First-principles data

chalcopyrite-type zinc tin antimonide, (001)-plane biaxial strain: -1.2% by DFT-PBEsol → strain normal to the (001) plane 1.225 %
Li2MnF6 (P42/mnm), -1.6% biaxial strain in the (001) plane by DFT-PBEsol → strain normal to the (001) plane 0.895 %
Ta5Ge3 (I4/mcm), (001)-plane biaxial strain: -0.75% by DFT-PBE → strain normal to the (001) plane 0.643 %
CuGaSi (P4/nmm), (001)-plane biaxial strain: -3% by DFT-PBE → strain normal to the (001) plane 4.728 %
lithium aluminium oxide (P41212), (001)-plane biaxial strain: +0.8% by DFT-PBEsol → strain normal to the (001) plane -0.648 %
BaCaMn2O6 (P4/mmm), +1.5% biaxial strain in the (001) plane by DFT-PBE (remark: not the ground state) → strain normal to the (001) plane -1.089 %
D023 zirconium trialuminide, (001)-plane biaxial strain: -1% by DFT-PBEsol → strain normal to the (001) plane 0.430 %
MgTaNbO6 (P42nm), (001)-plane biaxial strain: +1.5% by DFT-PBEsol → strain normal to the (001) plane -0.877 %
Sr2TiSnO6 (I4/m), (001)-plane biaxial strain: +0.5% by DFT-PBEsol → strain normal to the (001) plane -0.347 %
FePt3 (P4/mmm), (001)-plane biaxial strain: +1.5% by DFT-PBEsol → strain normal to the (001) plane -1.816 %
Ru5Cu2Al7 (P4/mmm), (001)-plane biaxial strain: +1.6% by DFT-r2SCAN → strain normal to the (001) plane -1.143 %
NaLuO2 (I41/amd), (001)-plane biaxial strain: +2.25% by DFT-PBE → strain normal to the (001) plane -2.014 %
tantalum monoarsenide (I41md), (001)-plane biaxial strain: +1.6% by DFT-PBEsol → strain normal to the (001) plane -1.539 %
L10 CoPd, (001)-plane biaxial strain: -1% by DFT-PBEsol → strain normal to the (001) plane 1.074 %
InNaO (P4/mmm), (001)-plane biaxial strain: -0.5% by DFT-PBEsol → strain normal to the (001) plane 0.103 %
RbGaO2 (Fd-3m), (001)-plane biaxial strain: -1% by DFT-PBEsol (remark: doubtful) → strain normal to the (001) plane 1.694 %
MoGeSi (I4mm), (001)-plane biaxial strain: +3% by DFT-PBEsol → strain normal to the (001) plane -1.121 %
α-tin(II) oxide, (001)-plane biaxial strain: -1.5% by PBE+D3(BJ) → strain normal to the (001) plane 0.974 %
Cu2AlGaS4 (I-4), -3% biaxial strain in the (001) plane by DFT-PBE → strain normal to the (001) plane 3.463 %
Ba2ZrS4 (I4/mmm), (001)-plane biaxial strain: -0.5% by DFT-PBEsol → strain normal to the (001) plane 0.272 %
RuPdZnPb (P4mm), (001)-plane biaxial strain: -1.6% by DFT-PBEsol → strain normal to the (001) plane 2.047 %
BaPt2S3 (P41212), +1.6% biaxial strain in the (001) plane by DFT-PBE → strain normal to the (001) plane -1.325 %
tetragonal WSi2 (I4/mmm), +2% biaxial strain in the (001) plane by DFT-PBE → strain normal to the (001) plane -0.637 %
CoAgAl2 (P4/mmm), -3% biaxial strain in the (001) plane by DFT-PBEsol → strain normal to the (001) plane 4.717 %